[r2SCAN-D4//ωB97X-D3(BJ)] the gas-phase dissociative ionization e⁻ + Nb(O)Me → NbO⁺ + CH3 + 2 e⁻ (remark: not checked against measurements): thermodynamic energy threshold E_thr at 0 K = 9.92 eV
[r2SCAN-D4//ωB97X-D3(BJ)] gas-phase dissociative ionization e⁻ + Ga(dmae) → Ga⁺ + dmae + 2 e⁻, dmae: 2-dimethylaminoethoxo (remark: not checked against measurements): thermodynamic energy threshold E_thr at 0 K = 10.32 eV
[ωB97M-V//ωB97X-D3(BJ)] loss of O⁻ from TeOCl2 on gas-phase electron attachment to leave neutral TeCl2 (remark: not checked against measurements): thermodynamic energy threshold E_thr at 0 K = 2.07 eV
[CCSD(T)//ωB97X-D3(BJ)] gas-phase OH⁺ formation via e⁻ + Mn(OH)2 → Mn(OH) + OH⁺ + 2e⁻ (remark: not checked against measurements): thermodynamic energy threshold E_thr at 0 K = 17.35 eV
[CCSD(T)//ωB97X-D3(BJ)] the gas-phase dissociative electron attachment e⁻ + SbBr2(NH2) → SbBr(NH2)⁻ + Br (remark: not checked against measurements): thermodynamic energy threshold E_thr at 0 K = 1.27 eV
[r2SCAN-D4//ωB97X-D3(BJ)] gas-phase dissociative ionization e⁻ + Ir(hfac)(cod) → Ir(cod)⁺ + hfac + 2 e⁻, cod: 1,5-cyclooctadiene, hfac: hexafluoroacetylacetonato (remark: not checked against measurements): thermodynamic energy threshold E_thr at 0 K = 11.30 eV
[B2GP-PLYP-D3(BJ)//ωB97X-D3(BJ)] the gas-phase dissociative electron attachment e⁻ + Nb(NH2)3 → Nb(NH2)2 + NH2⁻ (remark: not checked against measurements): thermodynamic energy threshold E_thr at 0 K = 3.28 eV
[PBE0-D3(BJ)//ωB97X-D3(BJ)] gas-phase dissociative electron attachment e⁻ + InH(OtBu) → In(OtBu)⁻ + H (remark: not checked against measurements): thermodynamic energy threshold E_thr at 0 K = 0.65 eV
[B2GP-PLYP-D3(BJ)//ωB97X-D3(BJ)] the gas-phase dissociative electron attachment e⁻ + NFBr2 → NFBr⁻ (as loosely held pieces) + Br (remark: not checked against measurements): thermodynamic energy threshold E_thr at 0 K = -0.90 eV
[ωB97M-V//ωB97X-D3(BJ)] gas-phase dissociative electron attachment e⁻ + GaMe2(OPh) → GaMe2⁻ + OPh (remark: not checked against measurements): thermodynamic energy threshold E_thr at 0 K = 2.48 eV
[B2GP-PLYP-D3(BJ)//ωB97X-D3(BJ)] the gas-phase dissociative ionization e⁻ + Hf(OiPr)2 → Hf(OiPr)⁺ + OiPr + 2 e⁻ (remark: not checked against measurements): thermodynamic energy threshold E_thr at 0 K = 11.25 eV
[r2SCAN-D4//ωB97X-D3(BJ)] gas-phase electron-impact dissociative ionization e + ReOF → ReF⁺ + O + 2e (remark: not checked against measurements): thermodynamic energy threshold E_thr at 0 K = 15.12 eV
[B2GP-PLYP-D3(BJ)//ωB97X-D3(BJ)] the gas-phase dissociative electron attachment e⁻ + SiBr3I → SiBr3⁻ + I (remark: not checked against measurements): thermodynamic energy threshold E_thr at 0 K = -0.10 eV
[ωB97M-V//ωB97X-D3(BJ)] gas-phase dissociative ionization e⁻ + GaF3(py) → GaF2(py)⁺ + F + 2 e⁻, py: pyridine (remark: not checked against measurements): thermodynamic energy threshold E_thr at 0 K = 12.02 eV
[r2SCAN-D4//ωB97X-D3(BJ)] gas-phase dissociative electron attachment e⁻ + Rh(hfac)(CO) → Rh(CO) + hfac⁻, hfac: hexafluoroacetylacetonato (remark: not checked against measurements): thermodynamic energy threshold E_thr at 0 K = -0.10 eV
[CCSD(T)//ωB97X-D3(BJ)] the gas-phase dissociative ionization e⁻ + RuMe(CO) → RuMe⁺ + CO + 2 e⁻ (remark: not checked against measurements; a large triples correction; a ground state's spin is unsure): thermodynamic energy threshold E_thr at 0 K = 9.49 eV